CH2CC adsorbed on Mo(110) / optB88-vdW//rev-vdW-DF2 (remark: the same calculation in rev-vdW-DF2 missed its lab check) / formation energy (against CH4(g) and H2(g)): 2.40 eV
hexagonal molybdenum phosphide (space group P-6m2, #187), neutral P vacancy (V_P) / r2SCAN (remark: not checked against measurements) / formation energy (against bulk P): 3.21 eV
Ta(NH2)I2/ε-TaN(10-11) (N-terminated surface) / rev-vdW-DF2 (remark: this method missed its lab check; some starts fell apart, so it may be short-lived) / formation energy (against Ta(s), HI(g), NH3(g) and H2(g)): -5.37 eV
AlH(hfac) adsorbed on Rh(111), hfac: hexafluoroacetylacetonate / r²SCAN+rVV10//rev-vdW-DF2 (remark: the same calculation in rev-vdW-DF2 missed its lab check; the slab's lower magnetic state isn't used) / formation energy (against Al(s), H2O(g), CH4(g), HF(g) and H2(g)): 5.53 eV
CH3N(CH)CH3 adsorbate on the Al/Co-terminated CoAl(110) facet / rev-vdW-DF2 (remark: this method missed its lab check; some starts fell apart, so it may be short-lived) / formation energy (against CH4(g), NH3(g) and H2(g)): 2.41 eV
a vacancy of Ti in amorphous TiSi, mean over sites / PBEsol on r²SCAN geometries (remark: not checked against measurements; a learned potential made the glass; sites were chosen for an easy hop of the host's atom) / formation energy (against bulk Ti): 2.37 eV
CH2CCHC adsorbed on Ru(0001) / rev-vdW-DF2 (remark: this method missed its lab check) / formation energy (against CH4(g) and H2(g)): 3.34 eV
substitutional F at the O site in amorphous InGaZnO4 quenched at 3 K/ps, at an O site originally bonded to Ga at 1.89 Å, Ga at 1.89 Å, Ga at 1.92 Å, Fermi level at the conduction band minimum, against ½F2 and ½O2 / r2SCAN (remark: a learned potential made the glass; not checked against measurements; one site in one model; in a larger cell the conduction band may take its electrons; includes a lasting rearrangement of the glass) / formation energy (charge -1): 0.45 eV
SiF3 adsorbed on the (131) surface of C54-phase TiSi2 with mixed Si/Ti termination (lattice parameters a < b < c) / RPBE//rev-vdW-DF2 (remark: the same calculation in rev-vdW-DF2 missed its lab check) / formation energy (against HF(g), SiH4(g) and H2(g)): -4.10 eV
CH3CH(CH3)NH adsorbed on Al/Ni-terminated NiAl(110) / RPBE//rev-vdW-DF2 (remark: the same calculation in rev-vdW-DF2 missed its lab check) / formation energy (against CH4(g), NH3(g) and H2(g)): 2.74 eV
Al(N(CH3)2)(CH3) adsorbed on Al/Sc-terminated Al3Sc(111) / r²SCAN+rVV10//rev-vdW-DF2 (remark: the same calculation in rev-vdW-DF2 missed its lab check) / formation energy (against Al(s), CH4(g), NH3(g) and H2(g)): 1.04 eV
fluorine interstitial defect in amorphous In-Ga-Zn oxide of metal composition In:Ga:Zn = 1:2:1, at a site where it rests at charge -1 as a fluoride ion, with F bonded to Ga at 1.81 Å, Fermi level at the conduction band minimum, against ½F2 / HISS (remark: a learned potential made the glass; not checked against measurements; one site in one model) / formation energy (charge -1): -4.03 eV